Within DFT (PBEsol), a manganese atom occupying a magnesium lattice site (Mn(Mg)) in layered hexagonal MgMoN2 (doped with 12.5% manganese) is found to have a calculated largest spacing between adjacent energy levels near the Fermi level of 0.703 eV and a calculated energy of the lowest unoccupied state relative to the highest occupied state of 0.703 eV.
Within r2SCAN meta-GGA, Rh5AgIn4 [P4/mmm] is found to have a ΔHf of -0.37 eV per atom.
KNa4I5 [Immm] was studied in PET-OMat-S (machine-learned potential) (remark: without LO-TO splitting), where its highest optical phonon frequency at Γ equals 145 1/cm.
A neutral yttrium interstitial (Y(i)) in YNbSn [P4/nmm] (supercell size: 24 atoms, reference: pure elements) was studied in DFT-LDA (remark: doubtful: it includes the strain energy of another functional's geometry), where its energy of formation equals 2.43 eV.